Relaxed structures from a DFT study of these cases:
- B on Si's site with added H near the interface of Si3N4 on Si(001)
- B on Si's site near the interface of Si3N4 on Si(001)

They can include metastable forms and reference structures, such as a clean host or a free molecule. Learned potentials proposed many of the starting structures, and made any amorphous part.

A periodic cell (BH19N72Si162), relaxed in r2SCAN:
254
Lattice="11.5491 0 0 0 11.5491 0 0.5542 0.4135 28.1478" pbc="T T T"
N 6.864 3.529 0.031
Si 6.568 8.947 0.046
N 11.405 5.026 0.09
N 6.56 10.636 0.122
H 0.115 5.987 0.278
N 4.042 3.935 0.465
N 4.161 0.218 0.572
Si 9.718 0.455 0.803
Si 9.927 4.554 0.981
Si 9.725 8.465 0.972
Si 2.483 3.461 1.148
Si 5.644 3.798 1.218
Si 2.552 11.518 1.24
Si 2.818 7.724 1.336
Si 5.65 11.412 1.415
Si 5.216 7.832 1.551
Si 9.969 2.365 2.225
Si 2.127 5.664 2.353
Si 9.772 6.386 2.38
Si 5.888 5.806 2.517
Si 9.635 10.2 2.489
Si 5.993 1.915 2.583
Si 2.165 9.637 2.585
Si 2.268 1.805 2.709
Si 5.721 9.676 2.936
Si 8.037 2.158 3.735
Si 0.183 6.052 3.712
Si 0.201 2.143 3.798
Si 7.877 6.047 3.782
Si 0.099 9.877 3.781
Si 3.968 5.769 3.897
Si 7.83 9.843 3.965
Si 4.146 1.927 4.062
Si 3.844 9.731 4.229
Si 0.18 4.104 5.123
Si 7.93 4.075 5.129
Si 0.163 0.22 5.208
Si 7.894 0.266 5.239
Si 0.161 7.919 5.161
Si 4.046 3.923 5.311
Si 3.949 7.696 5.332
Si 7.856 7.88 5.259
Si 4.004 0.119 5.503
Si 9.826 4.054 6.534
Si 9.807 0.176 6.62
Si 2.062 4.026 6.575
Si 6.018 4.026 6.572
Si 2.018 7.84 6.628
Si 5.931 7.831 6.614
Si 9.807 7.849 6.586
Si 2.012 0.198 6.701
Si 6.011 0.182 6.697
Si 9.808 2.15 7.938
Si 2.037 2.149 8
Si 5.973 2.143 7.994
Si 2.051 5.924 7.975
Si 5.965 5.923 7.976
Si 9.809 5.932 7.974
Si 2.063 9.761 7.988
Si 5.97 9.75 7.987
Si 9.802 9.767 7.979
Si 4.004 2.149 9.312
Si 7.902 2.148 9.336
Si 4.005 5.945 9.301
Si 7.872 5.927 9.348
Si 4.016 9.767 9.316
Si 11.687 2.149 9.368
Si 11.719 5.912 9.37
Si 7.874 9.74 9.365
Si 11.719 9.746 9.376
Si 4.013 0.174 10.606
Si 7.875 0.188 10.629
Si 11.722 0.181 10.651
Si 3.994 4.064 10.703
Si 4.01 7.837 10.708
Si 7.853 4.044 10.764
Si 11.733 4.04 10.789
Si 7.864 7.811 10.757
Si 11.725 7.809 10.763
Si 2.112 0.218 11.983
Si 5.932 0.238 11.95
Si 9.794 11.676 11.976
Si 5.877 4.026 12.106
Si 9.792 4.061 12.109
Si 2.119 7.823 12.136
Si 5.907 7.82 12.116
Si 9.792 7.78 12.121
Si 2.137 4.024 12.155
Si 9.802 2.054 13.287
Si 2.075 9.854 13.331
Si 5.965 9.869 13.278
Si 5.713 2.081 13.426
Si 9.791 9.76 13.359
Si 2.306 2.061 13.459
Si 2.134 5.917 13.614
Si 5.875 5.898 13.574
Si 9.796 5.914 13.605
Si 7.798 2.008 14.509
B 4.02 1.984 14.646
Si 11.776 2.007 14.576
Si 4.04 10.082 14.575
Si 7.855 9.745 14.675
Si 11.706 9.785 14.713
Si 7.803 5.851 14.933
Si 11.758 5.926 14.999
Si 4.019 5.995 15.125
H 3.99 3.149 15.293
Si 7.847 11.725 15.924
Si 4.003 0.454 16.016
Si 4.114 8.274 15.967
Si 11.639 11.73 16.025
Si 7.869 3.731 16.058
Si 11.712 3.778 16.079
Si 7.764 7.879 16.151
Si 11.834 7.988 16.246
Si 3.994 3.985 16.819
H 9.607 9.798 17.138
Si 9.679 0.676 17.285
Si 9.795 3.143 17.28
Si 9.736 8.309 17.308
Si 5.993 11.735 17.342
Si 2.009 0.263 17.371
Si 2.356 8.699 17.388
Si 5.894 8.558 17.454
Si 6.211 3.21 17.651
Si 1.768 3.303 17.74
N 6.017 10.169 18.154
N 2.134 10.272 18.244
N 6.289 1.557 18.448
N 1.622 1.648 18.482
N 2.77 7.437 18.53
N 5.65 7.401 18.733
H 6.41 6.737 18.845
N 9.81 4.001 18.868
N 6.667 4.34 18.941
N 1.324 4.535 18.932
H 11.58 7.189 18.896
H 6.741 10.153 18.882
N 4.019 5.084 19.369
Si 4.179 6.841 19.386
N 11.143 9.896 19.432
Si 9.935 11.159 19.4
Si 1.355 7.342 19.525
Si 9.832 8.717 19.613
Si 8.239 4.071 19.672
Si 11.327 4.253 19.759
Si 1.26 10.162 19.774
Si 0.785 1.37 20.051
N 8.761 10.08 20.126
N 10.675 0.87 20.235
Si 6.43 1.684 20.209
Si 5.38 4.295 20.17
Si 2.464 4.896 20.248
H 10.053 1.65 20.417
N 1.647 8.741 20.532
N 7.835 2.622 20.611
N 5.114 2.703 20.688
N 0.513 2.932 20.654
N 1.747 6.338 20.802
N 1.603 11.541 20.802
H 4.019 10.265 20.86
N 9.306 7.761 20.985
H 6.148 8.682 21.013
N 8.401 5.051 21.088
N 4.156 7.157 21.163
N 10.959 5.07 21.27
N 6.005 0.561 21.497
Si 2.583 7.729 21.517
N 5.781 5.108 21.637
H 6.523 5.794 21.576
Si 8.362 9.218 21.599
Si 9.604 6.154 21.684
N 6.634 9.218 21.731
N 3.103 4.378 21.789
N 4.001 10.396 21.874
Si 11.259 3.489 22.044
Si 8.31 3.587 21.993
Si 4.899 1.794 22.148
Si 4.292 5.704 22.204
Si 2.665 11.474 22.222
Si 5.713 10.572 22.287
N 3.184 1.577 22.352
N 9.795 2.776 22.378
H 11.601 8.773 22.492
Si 2.517 3.108 22.822
H 11.036 11.565 22.799
N 11.317 7.971 23.045
N 2.423 8.079 23.105
N 0.835 3.042 23.211
N 8.976 9.537 23.232
N 9.301 6.415 23.419
N 8 3.805 23.704
N 5.453 2.03 23.808
Si 9.829 8.082 23.832
N 2.111 10.839 23.8
N 10.904 11.519 23.809
N 8.234 0.94 23.854
Si 9.116 2.41 23.901
N 4.231 5.944 23.907
Si 1.117 7.429 23.926
N 6.064 10.82 23.997
N 1.371 5.786 24.08
H 4.451 7.921 24.23
Si 9.24 11.077 24.179
Si 2.682 9.247 24.31
Si 6.599 0.878 24.441
N 3.097 3.529 24.359
H 0.608 5.273 24.515
Si 8.4 5.323 24.479
Si 2.836 5.2 24.74
N 4.315 8.82 24.683
Si 11.997 2.743 24.835
Si 0.813 11.538 24.771
N 7.052 6.298 24.883
Si 5.504 5.637 25.016
N 10.29 2.509 25.067
Si 4.477 2.792 25.062
N 1.418 8.432 25.32
Si 5.57 9.767 25.283
N 1.306 1.485 25.529
N 10.11 8.395 25.555
N 5.247 4.135 25.787
N 11.956 4.085 25.896
N 8.821 10.834 25.855
N 9.121 4.878 26.011
N 11.904 10.711 26.145
N 6.586 1.004 26.185
Si 10.316 3.72 26.248
N 3.935 1.729 26.31
N 6.992 8.837 26.28
Si 11.677 9.034 26.261
Si 6.777 7.073 26.442
Si 8.83 9.222 26.356
N 2.822 5.333 26.48
N 4.755 10.576 26.515
N 5.2 6.516 26.565
Si 2.316 1.715 26.939
Si 5.044 0.63 26.999
H 4.049 10.032 26.992
Si 8.01 11.935 27.032
Si 4.449 5.059 27.069
Si 1.423 4.574 27.157
H 10.275 3.25 27.63
Si 8.59 5.079 27.682
N 7.799 6.58 27.687
Si 12.006 11.074 27.825
N 9.043 1.325 27.901
N 2.064 3.18 27.936
N 11.611 9.245 28.028
N 2.045 11.882 27.994
H 7.758 2.975 28.126
H 8.39 7.308 28.076
H 2.991 8.32 28.053
N 8.851 8.998 28.065

A periodic cell (BH19N72Si162, charge +1, net moment 1 μB), relaxed in r2SCAN:
254
Lattice="11.5491 0 0 0 11.5491 0 0.5542 0.4135 28.1478" pbc="T T T"
N 6.865 3.533 0.032
Si 6.566 8.951 0.039
N 11.412 5.022 0.101
N 6.565 10.641 0.127
H 0.104 5.993 0.264
N 4.041 3.934 0.465
N 4.161 0.219 0.575
Si 9.721 0.449 0.801
Si 9.929 4.552 0.977
Si 9.724 8.466 0.964
Si 2.484 3.457 1.144
Si 5.643 3.799 1.216
Si 2.552 11.521 1.238
Si 2.815 7.726 1.336
Si 5.65 11.414 1.414
Si 5.214 7.835 1.548
Si 9.966 2.363 2.231
Si 2.128 5.665 2.357
Si 9.77 6.386 2.384
Si 5.885 5.808 2.517
Si 9.634 10.192 2.497
Si 5.994 1.918 2.585
Si 2.162 9.636 2.589
Si 2.269 1.808 2.714
Si 5.719 9.674 2.938
Si 8.036 2.157 3.739
Si 0.183 6.048 3.712
Si 0.202 2.142 3.8
Si 7.875 6.046 3.782
Si 0.095 9.878 3.783
Si 3.968 5.768 3.9
Si 7.824 9.845 3.967
Si 4.147 1.927 4.064
Si 3.84 9.735 4.229
Si 0.178 4.105 5.129
Si 7.928 4.076 5.133
Si 0.16 0.22 5.213
Si 7.894 0.267 5.244
Si 0.158 7.918 5.165
Si 4.045 3.923 5.317
Si 3.951 7.694 5.334
Si 7.855 7.879 5.262
Si 4.003 0.118 5.508
Si 9.825 4.054 6.538
Si 9.806 0.178 6.623
Si 2.061 4.025 6.579
Si 6.019 4.025 6.576
Si 2.017 7.844 6.628
Si 5.931 7.833 6.617
Si 9.804 7.851 6.588
Si 2.01 0.2 6.703
Si 6.011 0.181 6.699
Si 9.806 2.149 7.942
Si 2.036 2.148 8.004
Si 5.971 2.14 7.998
Si 2.052 5.925 7.977
Si 5.963 5.922 7.979
Si 9.806 5.933 7.976
Si 2.064 9.765 7.99
Si 5.969 9.751 7.99
Si 9.802 9.77 7.981
Si 4.004 2.15 9.313
Si 7.901 2.148 9.338
Si 4.004 5.948 9.302
Si 7.873 5.928 9.349
Si 4.015 9.766 9.316
Si 11.684 2.151 9.369
Si 11.716 5.916 9.37
Si 7.874 9.74 9.366
Si 11.716 9.747 9.377
Si 4.011 0.174 10.604
Si 7.873 0.188 10.629
Si 11.723 0.183 10.65
Si 3.991 4.064 10.701
Si 4.009 7.839 10.708
Si 7.848 4.043 10.764
Si 11.732 4.042 10.787
Si 7.862 7.813 10.757
Si 11.727 7.814 10.763
Si 2.112 0.22 11.982
Si 5.929 0.239 11.95
Si 9.793 11.677 11.973
Si 5.875 4.03 12.105
Si 9.791 4.065 12.106
Si 2.12 7.823 12.137
Si 5.905 7.819 12.114
Si 9.792 7.782 12.12
Si 2.135 4.028 12.153
Si 9.8 2.057 13.283
Si 2.075 9.856 13.328
Si 5.964 9.867 13.273
Si 5.707 2.083 13.422
Si 9.793 9.763 13.355
Si 2.305 2.064 13.454
Si 2.133 5.919 13.614
Si 5.872 5.899 13.573
Si 9.795 5.917 13.602
Si 7.793 2.013 14.506
B 4.015 1.997 14.647
Si 11.777 2.011 14.573
Si 4.041 10.085 14.574
Si 7.853 9.746 14.672
Si 11.708 9.785 14.712
Si 7.801 5.853 14.93
Si 11.757 5.927 14.996
Si 4.017 5.996 15.129
H 3.985 3.152 15.297
Si 7.85 11.727 15.915
Si 4.003 0.46 16.006
Si 4.114 8.275 15.963
Si 11.635 11.734 16.017
Si 7.867 3.734 16.055
Si 11.71 3.781 16.076
Si 7.766 7.881 16.146
Si 11.831 7.989 16.243
Si 3.991 4.001 16.841
H 9.601 9.801 17.132
Si 9.679 0.68 17.284
Si 9.793 3.148 17.279
Si 9.735 8.313 17.309
Si 5.993 11.741 17.342
Si 2.01 0.267 17.371
Si 2.356 8.702 17.385
Si 5.894 8.561 17.451
Si 6.211 3.215 17.651
Si 1.764 3.307 17.74
N 6.018 10.174 18.144
N 2.128 10.275 18.237
N 6.29 1.56 18.444
N 1.617 1.65 18.476
N 2.768 7.438 18.524
N 5.647 7.407 18.728
N 9.807 4.003 18.865
N 6.667 4.343 18.939
N 1.319 4.538 18.929
H 6.417 6.759 18.866
H 11.58 7.192 18.889
H 6.718 10.157 18.895
N 4.016 5.084 19.358
Si 4.176 6.843 19.382
N 11.141 9.9 19.428
Si 9.931 11.162 19.402
Si 1.353 7.344 19.522
Si 9.829 8.722 19.614
Si 8.237 4.074 19.672
Si 11.324 4.256 19.759
Si 1.256 10.165 19.774
Si 0.783 1.373 20.051
N 8.758 10.084 20.125
N 10.673 0.876 20.229
Si 6.43 1.685 20.209
Si 5.377 4.296 20.167
Si 2.461 4.898 20.245
H 10.05 1.655 20.417
N 1.647 8.743 20.526
N 7.834 2.624 20.609
N 5.112 2.703 20.683
N 0.513 2.936 20.653
N 1.746 6.34 20.798
N 1.601 11.544 20.798
H 4.017 10.267 20.86
N 9.303 7.764 20.983
H 6.14 8.675 21.023
N 8.399 5.053 21.087
N 4.154 7.157 21.157
N 10.957 5.073 21.269
N 6.004 0.563 21.496
Si 2.583 7.732 21.513
N 5.778 5.11 21.633
H 6.522 5.794 21.572
Si 8.359 9.22 21.599
Si 9.603 6.157 21.683
N 6.631 9.22 21.731
N 3.102 4.38 21.785
N 3.999 10.399 21.874
Si 11.257 3.492 22.044
Si 8.309 3.59 21.992
Si 4.896 1.796 22.146
Si 4.29 5.706 22.202
Si 2.663 11.477 22.222
Si 5.711 10.574 22.287
N 3.181 1.58 22.35
N 9.794 2.778 22.377
H 11.6 8.777 22.492
Si 2.515 3.111 22.82
H 11.035 11.567 22.799
N 11.316 7.974 23.041
N 2.423 8.081 23.101
N 0.833 3.046 23.212
N 8.974 9.54 23.231
N 9.299 6.418 23.417
N 7.999 3.809 23.704
N 5.451 2.032 23.806
Si 9.828 8.085 23.828
N 2.109 10.841 23.799
N 10.903 11.523 23.809
N 8.233 0.943 23.854
Si 9.114 2.414 23.9
N 4.23 5.946 23.906
Si 1.115 7.43 23.922
N 6.062 10.823 23.997
N 1.369 5.788 24.079
H 4.449 7.924 24.233
Si 9.239 11.08 24.176
Si 2.68 9.249 24.307
Si 6.598 0.881 24.439
N 3.096 3.531 24.358
H 0.605 5.275 24.51
Si 8.398 5.328 24.475
Si 2.835 5.202 24.738
N 4.312 8.823 24.684
Si 11.994 2.745 24.836
Si 0.812 11.54 24.77
N 7.05 6.303 24.883
Si 5.503 5.64 25.014
N 10.286 2.512 25.069
Si 4.476 2.795 25.059
N 1.417 8.433 25.316
Si 5.566 9.771 25.282
N 1.304 1.487 25.529
N 10.108 8.396 25.553
N 5.246 4.137 25.786
N 11.953 4.086 25.9
N 8.822 10.838 25.856
N 9.119 4.886 26.01
N 11.905 10.712 26.145
N 6.587 1.006 26.186
Si 10.312 3.725 26.246
N 3.934 1.732 26.31
N 6.992 8.841 26.284
Si 11.676 9.033 26.256
Si 6.774 7.075 26.442
Si 8.831 9.224 26.353
N 2.821 5.333 26.48
N 4.758 10.577 26.521
N 5.198 6.518 26.567
Si 2.315 1.716 26.936
Si 5.045 0.633 26.996
H 4.04 10.038 26.985
Si 8.012 11.937 27.028
Si 4.449 5.059 27.066
Si 1.424 4.574 27.156
H 10.259 3.262 27.632
Si 8.587 5.085 27.678
N 7.793 6.584 27.692
Si 12.009 11.07 27.823
N 9.045 1.323 27.907
N 2.064 3.18 27.937
N 11.613 9.243 28.027
N 2.044 11.885 27.997
H 7.753 2.977 28.118
H 8.388 7.312 28.075
H 2.984 8.32 28.054
N 8.85 9.002 28.065

A periodic cell (BH19N72Si162, charge +1, net moment 1 μB), relaxed in r2SCAN:
254
Lattice="11.5491 0 0 0 11.5491 0 0.5542 0.4135 28.1478" pbc="T T T"
N 6.868 3.532 0.028
Si 6.573 8.951 0.043
N 11.413 5.025 0.089
N 6.568 10.641 0.122
H 0.112 5.992 0.265
N 4.045 3.936 0.457
N 4.165 0.221 0.568
Si 9.724 0.452 0.799
Si 9.934 4.553 0.977
Si 9.73 8.466 0.964
Si 2.487 3.462 1.141
Si 5.646 3.8 1.214
Si 2.557 11.524 1.236
Si 2.819 7.729 1.335
Si 5.653 11.416 1.411
Si 5.219 7.836 1.548
Si 9.971 2.363 2.231
Si 2.131 5.667 2.355
Si 9.775 6.386 2.381
Si 5.889 5.808 2.515
Si 9.638 10.194 2.493
Si 5.997 1.919 2.584
Si 2.165 9.639 2.587
Si 2.272 1.81 2.711
Si 5.722 9.677 2.937
Si 8.039 2.157 3.739
Si 0.187 6.048 3.711
Si 0.206 2.142 3.801
Si 7.88 6.045 3.779
Si 0.099 9.879 3.782
Si 3.971 5.767 3.898
Si 7.829 9.846 3.965
Si 4.15 1.927 4.064
Si 3.843 9.735 4.229
Si 0.181 4.105 5.129
Si 7.931 4.076 5.133
Si 0.163 0.219 5.215
Si 7.897 0.266 5.246
Si 0.162 7.917 5.162
Si 4.048 3.923 5.317
Si 3.953 7.694 5.333
Si 7.857 7.878 5.258
Si 4.005 0.118 5.509
Si 9.828 4.054 6.539
Si 9.808 0.175 6.628
Si 2.064 4.025 6.58
Si 6.022 4.025 6.577
Si 2.019 7.841 6.627
Si 5.934 7.83 6.615
Si 9.806 7.847 6.583
Si 2.012 0.197 6.706
Si 6.013 0.18 6.702
Si 9.808 2.151 7.945
Si 2.038 2.148 8.006
Si 5.972 2.14 7.999
Si 2.054 5.924 7.979
Si 5.964 5.921 7.981
Si 9.808 5.934 7.979
Si 5.971 9.747 7.991
Si 2.064 9.76 7.992
Si 9.804 9.76 7.981
Si 4.005 2.149 9.317
Si 7.901 2.151 9.341
Si 4.006 5.944 9.306
Si 4.016 9.757 9.317
Si 11.686 2.153 9.372
Si 7.874 5.928 9.352
Si 11.718 5.916 9.373
Si 7.876 9.729 9.366
Si 11.716 9.736 9.378
Si 4.011 0.167 10.599
Si 7.878 0.181 10.618
Si 11.719 0.177 10.641
Si 3.992 4.063 10.709
Si 4.009 7.832 10.717
Si 7.844 4.046 10.77
Si 11.736 4.045 10.793
Si 7.856 7.806 10.77
Si 11.734 7.807 10.776
Si 5.938 0.23 11.931
Si 2.103 0.216 11.967
Si 9.793 11.68 11.97
Si 5.873 4.025 12.117
Si 9.79 4.066 12.106
Si 5.896 7.804 12.136
Si 9.792 7.779 12.125
Si 2.137 4.024 12.164
Si 2.128 7.809 12.159
Si 9.799 2.059 13.285
Si 2.08 9.859 13.323
Si 5.959 9.868 13.269
Si 2.324 2.046 13.436
Si 5.69 2.059 13.399
Si 9.792 9.767 13.351
Si 5.85 5.884 13.613
Si 9.792 5.913 13.608
Si 2.15 5.904 13.652
Si 7.778 2.014 14.489
Si 11.79 2.011 14.556
B 4.02 2.057 14.625
Si 4.04 10.123 14.575
Si 7.851 9.753 14.665
Si 11.71 9.794 14.706
Si 7.797 5.851 14.936
Si 11.755 5.924 15.002
H 4.014 3.149 15.191
Si 4.014 6.003 15.226
Si 4.11 8.307 15.949
Si 7.847 11.735 15.907
Si 4.005 0.515 15.979
Si 11.637 11.743 16.011
Si 7.838 3.729 16.052
Si 11.718 3.773 16.072
Si 7.763 7.887 16.139
Si 11.824 7.996 16.235
H 9.595 9.81 17.137
Si 9.677 0.681 17.278
Si 9.783 3.145 17.271
Si 9.729 8.321 17.304
Si 5.985 11.758 17.33
Si 2.018 0.283 17.363
Si 3.978 4.28 17.368
Si 5.89 8.586 17.431
Si 2.349 8.722 17.367
Si 6.188 3.227 17.672
Si 1.759 3.312 17.757
N 6.017 10.192 18.139
N 2.129 10.287 18.232
N 6.301 1.563 18.448
N 1.607 1.653 18.483
N 2.76 7.442 18.506
N 5.638 7.423 18.71
N 9.801 4.001 18.866
N 1.279 4.557 18.93
H 6.429 6.816 18.903
H 11.568 7.2 18.876
H 6.735 10.178 18.873
N 6.691 4.355 18.952
N 4.009 5.06 19.235
Si 4.169 6.877 19.356
N 11.139 9.904 19.425
Si 9.929 11.167 19.396
Si 1.341 7.355 19.503
Si 9.828 8.724 19.609
Si 8.248 4.075 19.684
Si 11.301 4.256 19.763
Si 1.254 10.175 19.762
Si 0.777 1.375 20.051
N 8.758 10.086 20.125
N 10.669 0.877 20.235
Si 6.44 1.678 20.205
Si 5.404 4.282 20.157
Si 2.408 4.901 20.241
H 10.044 1.655 20.422
N 1.648 8.749 20.509
N 7.837 2.624 20.618
N 5.117 2.702 20.676
N 0.514 2.941 20.653
N 1.729 6.351 20.785
H 4.031 10.291 20.844
N 1.599 11.546 20.798
N 9.305 7.765 20.982
H 6.162 8.712 20.98
N 8.4 5.053 21.101
N 4.134 7.132 21.12
N 10.953 5.074 21.274
N 6.008 0.561 21.491
H 6.518 5.806 21.535
Si 2.571 7.739 21.499
N 5.764 5.131 21.594
Si 8.366 9.223 21.6
N 3.111 4.383 21.745
Si 9.604 6.161 21.689
N 6.635 9.218 21.728
N 4.003 10.399 21.86
Si 11.259 3.494 22.046
Si 8.317 3.587 22
Si 4.904 1.79 22.141
Si 4.283 5.708 22.189
Si 2.666 11.476 22.213
N 3.188 1.58 22.336
Si 5.715 10.572 22.284
N 9.8 2.775 22.382
H 11.601 8.788 22.496
Si 2.522 3.109 22.801
H 11.04 11.57 22.795
N 11.322 7.976 23.036
N 2.433 8.082 23.089
N 0.843 3.05 23.206
N 8.979 9.539 23.231
N 9.308 6.42 23.422
N 8.003 3.807 23.708
N 5.458 2.029 23.799
Si 9.835 8.086 23.83
N 2.118 10.842 23.791
N 10.91 11.522 23.806
N 8.239 0.941 23.852
Si 9.12 2.411 23.905
N 4.238 5.947 23.889
Si 1.124 7.433 23.914
N 6.068 10.821 23.992
N 1.38 5.788 24.061
H 4.459 7.925 24.222
Si 9.247 11.079 24.176
N 3.113 3.536 24.331
Si 2.689 9.25 24.3
Si 6.605 0.878 24.436
H 0.616 5.275 24.493
Si 8.406 5.327 24.48
Si 2.842 5.202 24.729
N 4.321 8.823 24.674
Si 12.002 2.747 24.831
Si 0.82 11.541 24.765
N 7.057 6.303 24.878
Si 4.483 2.795 25.05
Si 5.509 5.643 25.006
N 10.296 2.512 25.068
N 1.425 8.434 25.307
Si 5.574 9.769 25.28
N 1.315 1.49 25.521
N 10.117 8.399 25.552
N 5.25 4.14 25.774
N 11.963 4.091 25.888
N 8.828 10.838 25.854
N 9.126 4.884 26.011
N 11.917 10.713 26.14
N 6.591 1.006 26.18
Si 10.323 3.726 26.245
N 3.94 1.736 26.302
N 6.997 8.841 26.277
Si 11.685 9.035 26.253
Si 6.779 7.077 26.438
Si 8.836 9.225 26.353
N 2.827 5.331 26.468
N 4.758 10.58 26.51
N 5.201 6.519 26.555
Si 2.322 1.719 26.933
Si 5.048 0.634 26.991
H 4.05 10.037 26.986
Si 8.016 11.938 27.027
Si 4.455 5.059 27.059
Si 1.429 4.577 27.15
H 10.283 3.26 27.631
Si 8.592 5.083 27.68
N 7.798 6.583 27.685
Si 12.014 11.074 27.82
N 9.05 1.328 27.9
N 2.069 3.183 27.93
N 11.618 9.245 28.022
N 2.05 11.888 27.992
H 7.76 2.977 28.12
H 8.389 7.312 28.074
H 2.991 8.322 28.052
N 8.855 9.001 28.063
